Simulation summary

According to the study of adsorption in BEEF-vdW (on RPBE's structures), cubic C8TaTi7(100) [No. 225] has a BEEF-vdW error estimate for E_ads(H) of 0.11 eV, a standard deviation σ_BEEF of the binding energy of adsorbed OH of 0.31 eV and a standard deviation of E_ads(H) − E_ads(OH) over the BEEF-vdW ensemble of 0.37 eV. According to the study of adsorption in BEEF-vdW (on RPBE's structures), the (111) surface of YAgSn2 [P4/mmm] (slab: large) has a BEEF-vdW error estimate for E_ads(H) of 0.11 eV, a standard deviation σ_BEEF of the binding energy of adsorbed CO of 0.12 eV and a standard deviation of E_ads(H) − E_ads(CO) over the BEEF-vdW ensemble of 0.12 eV. According to the study of adsorption in BEEF-vdW (on RPBE's structures), orthorhombic CTa2Zr(100) [No. 65] has a BEEF-vdW error estimate for E_ads(H) of 0.09 eV. At the the study of adsorption in BEEF-vdW (on RPBE's structures) level, tetragonal AgCuRu2Sc2Zr(001) [No. 107] (slab: large) shows a BEEF-vdW error estimate for E_ads(H) of 0.14 eV, a standard deviation σ_BEEF of the binding energy of adsorbed CO of 0.30 eV and a standard deviation of E_ads(H) − E_ads(CO) over the BEEF-vdW ensemble of 0.28 eV. According to the study of adsorption in BEEF-vdW (on RPBE's structures), the (01-18) surface of Hf3TiN4 [R-3m] has a BEEF-vdW error estimate for E_ads(H) of 0.18 eV, a BEEF-vdW error estimate for E_ads(N) of 0.43 eV and a BEEF-vdW ensemble uncertainty in the adsorption energy difference between H and N of 0.27 eV. At the the study of adsorption in BEEF-vdW (on RPBE's structures) level, the (110) surface of Co2TiGe [Fm-3m] (slab: large) shows a BEEF-vdW error estimate for E_ads(H) of 0.06 eV, a BEEF-vdW error estimate for E_ads(N) of 0.26 eV and a BEEF-vdW ensemble uncertainty in the adsorption energy difference between H and N of 0.24 eV. At the the study of adsorption in BEEF-vdW (on RPBE's structures) level, trigonal BiPtTe(0001) [No. 164] shows a BEEF-vdW error estimate for E_ads(H) of 0.15 eV. At the the study of adsorption in BEEF-vdW (on RPBE's structures) level, tetragonal AlCd2Ti3(001) [No. 99] (slab: large) shows a BEEF-vdW error estimate for E_ads(H) of 0.11 eV, a BEEF-vdW error estimate for E_ads(N) of 0.33 eV and a BEEF-vdW ensemble uncertainty in the adsorption energy difference between H and N of 0.27 eV. According to the study of adsorption in BEEF-vdW (on RPBE's structures), tetragonal As3InLa3(001) [No. 129] (slab: large) has a BEEF-vdW error estimate for E_ads(H) of 0.18 eV, a standard deviation σ_BEEF of the binding energy of adsorbed CO of 0.15 eV and a standard deviation of E_ads(H) − E_ads(CO) over the BEEF-vdW ensemble of 0.25 eV. At the the study of adsorption in BEEF-vdW (on RPBE's structures) level, tetragonal Al2Ga6Ti3Zn(113) [No. 123] (slab: large) shows a BEEF-vdW error estimate for E_ads(H) of 0.06 eV, a BEEF-vdW error estimate for E_ads(N) of 0.34 eV and a BEEF-vdW ensemble uncertainty in the adsorption energy difference between H and N of 0.32 eV. According to the study of adsorption in BEEF-vdW (on RPBE's structures), monoclinic S4Ti3(101) [No. 12] (slab: large) has a BEEF-vdW error estimate for E_ads(H) of 0.08 eV. According to the study of adsorption in BEEF-vdW (on RPBE's structures), monoclinic CHfN2Ti2(51-1) [No. 12] has a BEEF-vdW error estimate for E_ads(H) of 0.24 eV.